Q: What does DFT (r2SCAN) give for Se on O's site in ZrO2 in Pca21 (on the 4a site with 3 Zr + 1 O neighbours at a mean 2.23 Å)?
A: The Bader charge of the Se atom in charge state +4 is 0.81 e, the Bader charge of the Se atom in charge state +2 is -0.07 e and the Bader charge of the Se atom in charge state 0 is -1.00 e.

Task: estimate the DFT (r2SCAN) result for a Se_O center in bixbyite In2O3 in Ia-3.
Answer: Bader charge of the Se atom in charge state +6 2.04 e, Bader charge of the Se atom in charge state +4 0.95 e, Bader charge of the Se atom in charge state +2 -0.08 e and Bader charge of the Se atom in charge state 0 -0.83 e

Task: estimate the DFT (r2SCAN) result for a Se_O center in anatase TiO2.
Answer: Bader charge of the Se atom in charge state +6 2.06 e, Bader charge of the Se atom in charge state +2 0.09 e and Bader charge of the Se atom in charge state 0 -0.74 e

Q: What does r2SCAN+rVV10 give for a Se_Te center in 2H-MoTe2?
A: The Bader charge of the Se atom in charge state 0 is -0.64 e.

Q: What does DFT (r2SCAN) give for Se on O's site in HfO2 in Pca21 (on the 4a site with 3 Hf + 1 O neighbours at a mean 2.21 Å) (remark: may be far off, from a poor partition)?
A: The Bader charge of the Se atom in charge state +4 is 0.81 e, the Bader charge of the Se atom in charge state +2 is -0.08 e and the Bader charge of the Se atom in charge state 0 is -1.03 e.

Q: What does DFT (r2SCAN) give for a Se_O center in beta-Ga2O3 (on the 4i site with 3 Ga neighbours at a mean 1.91 Å) (remark: this charge state isn't settled)?
A: The Bader charge of the Se atom in charge state +6 is 2.07 e, the Bader charge of the Se atom in charge state +4 is 1.01 e, the Bader charge of the Se atom in charge state +2 is -0.01 e and the Bader charge of the Se atom in charge state 0 is -0.87 e.